Calculated properties

r²SCAN, with a core hole predicts that BiAl(BO₃)₂ (C2) (element: B) has an average B 1s binding energy (core-hole method) of 189.06 eV and a range of B 1s core-level binding energies across sites of 0.00 eV.